Computed values

Within r²SCAN+U, tetragonal LiNiNbO$_4$ (P4$_3$22) is found to have a density of 4.87 g/cm³ and an energy above competing phases of 45 meV/atom.
Within r2SCAN, rhombohedral Gd$_6$WO$_{12}$ (R$\bar{3}$) is found to have a density of 8.18 g/cm³, an energy above competing phases of -19 meV/atom and a cohesive energy of 7.00 eV/atom.
tetragonal LaPd$_4$As$_2$ (P4$_2$/mnm) was studied in r2SCAN, where its density equals 9.50 g/cm³, its energy above competing phases equals -9 meV/atom, its cohesive energy equals 4.55 eV/atom and its states at Fermi level equals 0.60 per eV per atom.
Within r²SCAN+rVV10, triclinic (NH$_4$)$_2$C$_4$O$_6$N$_8$·2H$_2$O (P$\bar{1}$) is found to have a density of 1.78 g/cm³, an energy above competing phases of 390 meV/atom and a cohesive energy of 4.17 eV/atom.
Within r2SCAN, rhombohedral NiGeF$_6$ (R$\bar{3}$) is found to have a density of 4.45 g/cm³, an energy above competing phases of -89 meV/atom and a cohesive energy of 4.24 eV/atom.
Within r2SCAN, cubic LiTi$_{16}$Fe$_{15}$ (Fm$\bar{3}$m) is found to have a density of 6.56 g/cm³, an energy above competing phases of 24 meV/atom, a cohesive energy of 4.77 eV/atom and a states at Fermi level of 0.19 per eV per atom.
Within r2SCAN, orthorhombic MoAlGe (Fdd2) is found to have a density of 7.25 g/cm³, an energy above competing phases of 9 meV/atom, a cohesive energy of 4.62 eV/atom and a states at Fermi level of 0.58 per eV per atom.
Within r2SCAN, monoclinic HfO$_2$ (P2$_1$/c) (ISPIN = 1) is found to have a density of 10.10 g/cm³ and a cohesive energy of 7.82 eV/atom. Experimentally, HfO2 (monoclinic, P21/c) has a cohesive energy of 7.6959 eV per atom (0 K). Experimentally, HfO2 (monoclinic, baddeleyite type, P21/c) has a density of 10.108 g/cm³ (298 K, X-ray density).
tetragonal CaLa$_8$Ir$_4$ (I4/m) was studied in r2SCAN, where its density equals 8.56 g/cm³, its energy above competing phases equals 100 meV/atom, its cohesive energy equals 5.30 eV/atom and its states at Fermi level equals 0.77 per eV per atom.
cubic Fe$_3$Ni$_{12}$Ge (Im$\bar{3}$m) was studied in r2SCAN, where its density equals 8.98 g/cm³, its energy above competing phases equals 14 meV/atom, its cohesive energy equals 4.75 eV/atom and its states at Fermi level equals 0.60 per eV per atom.
Within r2SCAN, monoclinic YMoN$_2$ (P2/c) is found to have a density of 7.31 g/cm³, an energy above competing phases of 177 meV/atom and a cohesive energy of 5.97 eV/atom.
rhombohedral Ba$_3$Lu$_4$O$_9$ (R32) was studied in r2SCAN, where its density equals 8.06 g/cm³, its energy above competing phases equals 8 meV/atom and its cohesive energy equals 6.54 eV/atom.